Computed values

* AlHI* → AlI* + H* step on the (101) face of Al/Cu-terminated θ-CuAl₂: optB88-vdW//rev-vdW-DF2 (remark: the same calculation in rev-vdW-DF2 missed its lab check; the saddle has no imaginary mode on a rigid slab) forward barrier Ea,fwd, referenced to the adsorbed reactant 0.29 eV
* Ge(111) with a monolayer of H (one on each outermost Ge atom), etch step (*Ge)GeBr3 + HF(g) + H2O(g) → *GeH + GeBr3F(g) + H2O(g) (HF breaking the last Ge-Ge back bond, with H2O as the proton's relay), 1.25 nm² surface cell: rev-vdW-DF2//r²SCAN+rVV10 (remark: r2SCAN+rVV10 missed its lab check on barriers; a lower path may exist) energy barrier from the adsorbed reactants to the transition state 2.45 eV, TS energy relative to isolated reactants 1.62 eV, reverse barrier from the adsorbed products 1.47 eV
* alpha-Al₂O₃ [R-3c], Niᵢ defect, overall spin moment 1 μB when the defect charge is -1, 0 μB when it is -2: r²SCAN + one-dimensional multiphonon theory with HSE06 coupling (remark: one charge is never the lowest (negative U); one vibration describes it poorly; such values missed their lab check badly, and real capture can be far faster) σn (direct multiphonon, 300 K, q = -1) 1.3e-17 cm²
* polar orthorhombic (Pca21) HfO2 with Mg on 3.12% of the cation sites, compensating vacancies on 1.56% of the O sites and uncompensated vacancies on 3.12% of the O sites, stress-free, one quasi-random Hf31MgO61 cell, single domain, axis 1 the long one and 3 along the polarization as counted from fluorite: r²SCAN+rVV10 (remark: not checked against measurements) C44 90 GPa, C55 87 GPa, C66 126 GPa
* cyclo[CH(SiI₂)CHCHCHCH]* + * → cyclo[CH(SiI)CHCHCHCH]* + I* on Si/Ti-terminated TiSi₂(131) in the C54 structure, Miller indices referred to axes with a < b < c: rev-vdW-DF2 transition-state Si–I bond length for the bond being broken 3.72 angstrom, absolute value of the transition-state imaginary frequency, frozen slab 34 1/cm, q_ads(TS), net Bader charge -1.83 e, ZPE(TS) − ZPE(reactant state) 0.00 eV
* Ga substituting for Ag at the Σ9 (221)[1-10] symmetric tilt grain boundary in fcc Ag, one Ga atom per 0.51 nm² of boundary, pulled along its normal at 0 K with the lateral lattice held, 80-site bicrystal 5.8 Å across at its narrowest with boundaries 14 Å apart, strain counted from the clean bicrystal's length: r2SCAN meta-GGA (remark: a rearranged structure's, as it gave way in part first, so it may depend much on the loading steps) distance between the Ag-Ga neighbours that the load stretches most (at the highest stress) 4.29 Å, radius of the largest void at peak stress, measured to the nearest nucleus 2.6 angstrom, maximum transverse slip between neighbouring atoms at the ideal strength point 1.2 angstrom
* YPtGe₂ [Immm], r²SCAN geometry, a < b < c setting: DFT (PBEsol) ballistic conductance per unit area across the (001) plane 0.297 ×10¹⁵ S/m², ballistic conductance per unit area across the (100) plane 0.354 ×10¹⁵ S/m², ballistic conductance per unit area across the (010) plane 0.215 ×10¹⁵ S/m², ballistic conductance per unit area across the (110) plane 0.336 ×10¹⁵ S/m², ballistic conductance per unit area across the (101) plane 0.356 ×10¹⁵ S/m², ballistic conductance per unit area across the (011) plane 0.254 ×10¹⁵ S/m²
* N diffusion toward the bulk at the Ru(10-10) surface, N coverage 10.1 nm⁻² (7 per cell), least strongly bound atom, lowest-energy adsorption site → lowest-energy subsurface site (depth ≤ 2.15 Å), others stay on the surface: RPBE on rescaled rev-vdW-DF2 geometries (remark: not checked against measurements; metastable, as a structure with two adatoms bonded lies lower; the saddle leads to a state with another adatom moved) overall energy barrier without zero-point correction 0.86 eV
* Ta₂Si [I4/mcm], unsupported (101) film with a thickness of 0.39 nm, made, atomic layers: 6, termination: Ta on Si (both surfaces), as-cut outer layer spacing: 0.34 Å: PBEsol on rescaled r²SCAN geometries (remark: not checked against measurements) E − E_bulk per atom at 0 K 1.371 eV per atom, effective surface energy γ_eff at 0 K (excess energy per nominal area) 2.70 J m-2
* fluorinated m-ZrO₂(-111) with 18.0 F/nm², reaction Zr(NH2)3* + F* → Zr vacancy + ZrF(NH2)3(g) at a top Zr atom (originally bonded to 6 F; already out on the surface, 6.4 Å from its lattice site), on a reconstructed surface, cell area 1.33 nm²: r²SCAN+rVV10 (remark: not checked against measurements; includes a rearrangement of the surface; the surface has many rebuilt forms, and lower ones may exist; the surface is metastable, as it has a lower form) desorption energy (E_des) of the etch product 4.22 eV
* a shorted capacitor of polar (Pca21) HfO2 (111) between Ru(0001) electrodes, 6 cation planes thick, hcp Ru strained to fit the film, abrupt single-domain model, polarization counted from cubic fluorite, with 1/2 N added for each outermost cation at its top interface, polarized away from the top interface: LDA on r²SCAN+rVV10 geometries (remark: the same calculation in HSE06 missed its lab check) electron barrier height for polarization directed away from the interface 2.08 eV, electron Schottky barrier height with polarization pointing toward the interface 1.92 eV, hole Schottky barrier height with polarization pointing away from the interface 2.19 eV, hole Schottky barrier height with polarization pointing toward the interface 2.35 eV
* amorphous Ga-Zn-O with Ga:Zn = 5:1, Ga atom (neighbours O at 1.75, 1.81, 1.96 and 2.07 Å; nearest metal Ga at 3.02 Å; 2.22 Å from the defect) at an O vacancy (charge +2; the missing O was bonded to 2 Ga and 2 Zn; nearest metals Ga at 2.2 Å, Ga at 2.4 Å, Zn at 2.5 Å, Zn at 2.8 Å and Ga at 3.4 Å): r²SCAN ΔSCF (remark: not checked against measurements; a learned potential made the glass; without the cell's charged background, about 0.2 eV higher per unit of positive charge) Ga 2p XPS binding energy shift vs. the mean over Ga atoms in the defect-free film 0.80 eV
* amorphous Si3N4 with 4.3 F and 4.3 NH per nm², etch step (*N)SiF3 + H(g) → *N• + SiHF3(g) (H• breaking the last Si-N back bond, from the Si side; once the site has reacted with 2 HF), at a site with one Si that starts bonded to F at 1.57, F at 1.58, F at 1.58 and N at 1.67 Å, whose 1.67 Å bond breaks, 1.16 nm² cell: r²SCAN+rVV10 (remark: not checked against measurements; one patch of a glass that a learned potential made; one site of one small amorphous model; the surface is metastable, as it has a lower form) initial-state adsorption energy Ead (negative for binding) -0.11 eV
* the aqueous oxidation of the Si-P bond of SiH2(OH)-PH2 (a cluster model of phosphorus-doped silicon) by H2O2 with HCl, 3 further explicit waters, etchant at 1 mol/L, its parts already together, multistep oxidation: r²SCAN-D4/SMD//B3LYP-D4 (remark: this method missed its lab check; the change with temperature is unreliable) common logarithm of the transition-state theory (TST) rate per bond per second with 1 molar pre-associated etchant at 80 °C 3.2
* w-AlN, Ge_Al-Ca_Al complex, charge 0, atom: Ge with 4 N at 1.81 to 1.89 Å, part of the defect: HSE06 ΔSCF on r²SCAN geometries (remark: such values missed their lab check) Ge 2p core-level binding energy shift relative to substitutional Ge on the Al site in charge state +1 -0.64 eV
* V adatom on free-standing O-doped 1H-TaS₂ monolayer (one upper-face S replaced by O), adsorption site on approach from below: rev-vdW-DF2 (remark: the same calculation in r2SCAN+rVV10 missed its lab check) height relative to the layer mid-plane (negative below) -2.08 angstrom
* abstraction W(CH₃)₆(g) + O(g) → W(CH₂)(CH₃)₅(g) + OH(g): ωB97X-D3(BJ) (ωB97X-V for some structures) activation entropy ΔS‡ at 298 K and 1 bar (triplet pathway, relative to isolated reactants) -112.1 J/(mol K), ZPE term in the triplet-channel enthalpy barrier referenced to infinitely separated reactants -16.0 kJ mol⁻¹
* amorphous Ga-Zn-O with Ga:Zn = 1:2, O atom (neighbours Zn at 1.91 Å (which has 4 O), Zn at 1.91 Å (4 O), Zn at 1.95 Å (4 O)), quenched sample no. 4, free of defects, convolved with a 1 eV broadening function, energies calibrated on the observed peak of ZnO: r²SCAN with half a core hole (remark: such values missed their lab check; a learned potential made the glass) O K-edge absorption onset at a cross section of 0.25 Mb 531.60 eV, O K-edge absorption centroid position in the 528–548 eV window 538.59 eV, position of the 1st of 3 absorption peaks at the O K edge 536.4 eV, E_peak (O K-edge XAS, 2nd of 3 peaks) 540.3 eV, position of the 3rd of 3 oxygen K-edge X-ray absorption peaks 544.3 eV
* rutile SnO2 [P42/mnm], Ag on Sn's site, net spin 0 μB at charge +1 and 1 μB at charge 0: DD-r²SCAN (remark: a lower electronic state was found; such values missed their lab check) emission linewidth at 0 K for electron capture by the +1 charge state 0.52 eV
* bulk crystalline LaF₃ [P-3c1], etch reaction LaF3(s) + 3 CH3SH(g) → La(SCH3)3(g) + 3 HF(g): rev-vdW-DF2//r²SCAN+rVV10 (remark: only r2SCAN+rVV10 has a lab check's verdict) overall reaction energy per removed atom 6.74 eV
* beta-Ga₂O₃ [C2/m], Liᵢ-Ca_Ga complex, charge +1, spin 1/2, on the Ga site with 6 O at a mean 2.00 Å, about C1 symmetry, nucleus: Ga with 6 O at 1.94 to 2.07 Å, 2.07 Å from the atom with the most spin: HSE06 hybrid DFT nuclear quadrupole coupling constant (NQCC) of gallium-69 16.8 MHz, quadrupole asymmetry parameter 0.49, site spin magnetisation (Voronoi-cell integration) -0.005 electrons, integrated s spin density inside the atomic PAW sphere -0.003 electrons, net p-electron spin within the atom's projector augmented-wave sphere -0.005 electrons
* unsupported ultrathin film of rutile-phase TiO₂ (P42/mnm) consisting of 6 cation planes parallel to (110), 2×1 surface cell, unpassivated surfaces, 2 Y_Ti and 1 V_O per 38 Å² supercell, dopants in the central layers of the slab: r²SCAN+rVV10 (remark: not checked against measurements) average bond-vector distortion on doping, cation layer 1 from the surface, two-face average 0.02 angstrom, average bond-vector distortion on doping, cation layer 2 from the surface, two-face average 0.10 angstrom, average bond-vector distortion on doping, cation layer 3 from the surface, two-face average 0.61 angstrom
* clean (110) surface of tungsten, one impact of a neutral 50 eV Ar atom, incident 30° off normal, on a line 0.55 Å from W at the top and 0.63 Å from W 2.1 Å below the top, slab at 0 K, depth measured down from the highest host atom, negative above it: r²SCAN molecular dynamics (remark: one trajectory, not a mean) slab kinetic energy at 24.4 fs 4.11 eV, slab kinetic energy at 30.1 fs 17.88 eV, slab kinetic energy at 41.4 fs 15.71 eV, slab kinetic energy at 52.2 fs 10.34 eV, slab kinetic energy at 57.7 fs 9.36 eV, slab kinetic energy at 68.5 fs 10.02 eV
* monoclinic ZrO2 [P21/c], Mg on Zr's site next to Si on Zr's site, charge -1, spin 1/2, about C1 symmetry, nucleus: O with 3 Zr at 2.09 to 2.17 Å, 2.71 Å from the atom with the most spin: DD-PBE0 on HSE06 geometries (remark: this charge is never the stable one) a_iso(¹⁷O) -7.48 MHz, axial component of the ¹⁷O hyperfine tensor, (A∥ − A_iso)/2 -6.78 MHz, e²qQ/h for ¹⁷O 1.16 MHz, site spin magnetisation (Voronoi-cell integration) 0.038 electrons